{"compound": "crystalline ZnTe (F-43m) containing 6.25 Cl_Te impurities per hundred Te sites (1.1×10²¹ cm⁻³)", "system": "periodic array of neutral dopants, at the undoped r2SCAN+rVV10 lattice, no spin-orbit coupling", "method": "r2SCAN", "remark": "not checked against measurements", "rigid-band EF − E_CBM of the pure host at equal electron concentration [eV]": 0.693, "N(EF) of the undoped host with rigid bands filled to the same electron concentration [per eV per cm³]": 7.2e+21}
{"compound": "3C-SiC (space group F-43m) doped with 1.5×10²¹ cm⁻³ Se occupying 3.12% of the C sites", "system": "periodic array of neutral dopants, at the undoped r2SCAN lattice, no spin-orbit coupling", "method": "TASK on r2SCAN geometries", "remark": "not checked against measurements", "Fermi level position above the CBM (pristine host, same electron density, compensating jellium) [eV]": 1.041}
{"compound": "heavily Te-doped Si3Ge (P-4m2) with 3.12% substitution on the Ge sublattice (3.8×10²⁰ cm⁻³)", "system": "ordered alloy, periodic array of neutral dopants, at the undoped r2SCAN lattice, no spin-orbit coupling", "method": "TASK on r2SCAN geometries", "remark": "not checked against measurements; the sampled k-points may miss some valleys", "EF relative to the CB edge [eV]": 0.556}
{"compound": "heavily Sb-doped diamond (Fd-3m, doping concentration 1.4 × 10²¹ cm⁻³, 0.781% of C lattice sites)", "system": "periodic array of neutral dopants, at the undoped r2SCAN lattice, no spin-orbit coupling", "method": "TASK on r2SCAN geometries", "remark": "not checked against measurements", "Fermi level position above the CBM (pristine host, same electron density, compensating jellium) [eV]": 0.284}